We ran r²SCAN on YbTlFr2F6 [No. 225] and found that its net magnetization is 0.10 Bohr magnetons per atom. We ran r²SCAN on Ta9Co2Se6 [No. 189] and found that its net magnetization is 0.00 Bohr magnetons per atom. When MnRh5 [Cmmm] is calculated with r²SCAN, the net magnetization is 0.33 Bohr magnetons per atom. We ran r2SCAN+U on PuTl2O2Cl4 [No. 12] and found that its net magnetization is 0.22 Bohr magnetons per atom. When SrFe2Al3 [Cmcm] is calculated with r²SCAN, the net magnetization is 0.00 Bohr magnetons per atom. We ran r2SCAN+rVV10 on PaLi2Rb2Te4 [No. 12] and found that its net magnetization is 0.00 Bohr magnetons per atom. When Re2Rb3OBr10 [No. 139] is calculated with r2SCAN+rVV10, the net magnetization is 0.00 Bohr magnetons per atom. When V4SbSe8 [No. 119] is calculated with r²SCAN, the net magnetization is 0.60 Bohr magnetons per atom. When MnMgY2O6 [No. 14] is calculated with r2SCAN+U, the net magnetization is 0.30 Bohr magnetons per atom. We ran r²SCAN on Mn3ScC [No. 221] and found that its net magnetization is 0.00 Bohr magnetons per atom. When V4SnGeC2 [P-6m2] is calculated with r²SCAN, the net magnetization is 0.07 Bohr magnetons per atom. When Ta4FeB [P4/mcc] is calculated with r²SCAN, the net magnetization is 0.00 Bohr magnetons per atom. We ran r²SCAN on rutile-type PdF2 [P42/mnm] and found that its net magnetization is 0.00 Bohr magnetons per atom. When TaRu3Ca2Ba6O18 [No. 8] is calculated with r²SCAN, the net magnetization is 0.00 Bohr magnetons per atom. We ran r²SCAN on AlEuF6 [No. 225] and found that its net magnetization is 0.75 Bohr magnetons per atom. When CuUPO [No. 129] is calculated with r²SCAN, the net magnetization is 0.00 Bohr magnetons per atom. When RhLaSb2 [No. 129] is calculated with r2SCAN+rVV10, the net magnetization is 0.09 Bohr magnetons per atom. We ran r2SCAN+U on PtMn2BiO8 [No. 65] and found that its net magnetization is 0.58 Bohr magnetons per atom. We ran r²SCAN on RuCaSr2O6 [No. 14] and found that its net magnetization is 0.20 Bohr magnetons per atom. We ran r²SCAN on Ti6Bi7SrO24 [No. 1] and found that its net magnetization is 0.03 Bohr magnetons per atom. We ran r²SCAN on ScNpO4 [Cmmm] and found that its net magnetization is 0.00 Bohr magnetons per atom. We ran r²SCAN on V2Sn2TiS6 [No. 12] and found that its net magnetization is 0.00 Bohr magnetons per atom. We ran r²SCAN on Co6La12Ge [No. 204] and found that its net magnetization is 0.03 Bohr magnetons per atom. We ran r2SCAN+rVV10 on UCsOSe2 [No. 11] and found that its net magnetization is 0.00 Bohr magnetons per atom.